Calculated properties

r2SCAN meta-GGA run on Pb2YSbO6 (space group C2/m, monoclinic) finished: Sb quadrupolar coupling constant CQ (absolute value) = 62.1 MHz, max. NQR freq. (Sb) = 18.5 MHz
r2SCAN+rVV10 run on Rb2Li2NpSe4 (space group C2/m, monoclinic) finished: Li quadrupolar coupling constant CQ (absolute value) = 0.037 MHz, max. NQR freq. (Li) = 0.019 MHz
r2SCAN meta-GGA run on Sr3LuIrO6 (space group R-3c, rhombohedral) finished: Lu quadrupolar coupling constant CQ (absolute value) = 2959 MHz, max. NQR freq. (Lu) = 634 MHz, main component Vzz of the EFG tensor at O = 8.09 ×10²¹ V/m², asymmetry parameter of the electric field gradient at O = 0.13, O quadrupolar coupling constant CQ (absolute value) = 5.01 MHz, max. NQR freq. (O) = 1.50 MHz
r2SCAN meta-GGA run on LaAuIn2 (space group Cmcm) finished: In quadrupolar coupling constant CQ (absolute value) = 90.7 MHz, max. NQR freq. (In) = 15.1 MHz
r2SCAN+rVV10 run on LaSbOTe2 (space group P4/nmm, tetragonal) finished: Sb quadrupolar coupling constant CQ (absolute value) = 73.5 MHz, max. NQR freq. (Sb) = 22.0 MHz, main component Vzz of the EFG tensor at O = 0.47 ×10²¹ V/m², asymmetry parameter of the electric field gradient at O = 0.00, O quadrupolar coupling constant CQ (absolute value) = 0.292 MHz, max. NQR freq. (O) = 0.088 MHz
r2SCAN+rVV10 run on Ba2InSbAs (space group P21/m, monoclinic) finished: Sb quadrupolar coupling constant CQ (absolute value) = 227 MHz, max. NQR freq. (Sb) = 63.5 MHz, main component Vzz of the EFG tensor at As = 16.5 ×10²¹ V/m², asymmetry parameter of the electric field gradient at As = 0.39, As quadrupolar coupling constant CQ (absolute value) = 124 MHz, max. NQR freq. (As) = 63.5 MHz
r2SCAN meta-GGA run on Cd2OS (space group Pnma) finished: S quadrupolar coupling constant CQ (absolute value) = 5.72 MHz, max. NQR freq. (S) = 2.86 MHz
r2SCAN meta-GGA run on ordered Ba0.5Ca0.5Au2Sn (space group R-3m, rhombohedral) finished: Ca quadrupolar coupling constant CQ (absolute value) = 0.633 MHz, max. NQR freq. (Ca) = 0.136 MHz, main component Vzz of the EFG tensor at Sn = -2.08 ×10²¹ V/m², asymmetry parameter of the electric field gradient at Sn = 0.00